| Crystal | Symmetry | System | Functional | Remark | Mean electron effective mass [electron masses] |
|---|---|---|---|---|---|
| SnSeS | P1, No. 1 | (001) plane strained biaxially by -0.5% | LDA | doubtful | 0.29 |